At the PET-OMat-S (machine-learned potential) level, ZrTaNbN [P4/nmm] shows an alloy formation enthalpy from the P4/nmm parent compounds ZrNb2N and ZrTa2N of -4.924 meV atom⁻¹. At the PET-OMat-S (machine-learned potential) level, Zr2Ta3NbN2 (zirconium tantalum niobium nitride) [P4mm] shows an alloy formation enthalpy from the P4/nmm parent compounds ZrNb2N and ZrTa2N of -1.330 meV atom⁻¹.